{"compound": "Zr2Mo3WO16", "space_group": "No. 1", "method": "PBEsol", "formation energy [eV/atom]": -2.5}